Simulation summary

| crystal | space group | functional | Voigt–Reuss–Hill shear modulus [GPa] | VRH Young's modulus [GPa] | ω_max(Γ) of the simulation cell [cm⁻¹] | energy relative to the composition-weighted average of AlTaO₄ and AlNbO₄ in their C2/m forms [meV/atom] | Hill-averaged Poisson ratio | vL (polycrystal) [km/s] |
|---|---|---|---|---|---|---|---|---|
| Al2 Nb1 O8 Ta1 | Cm | MACE-MPA-0 (machine-learned potential) | 73.48 | 192.3 | 888.4 | 0.917 | 0.308 | 7.173 |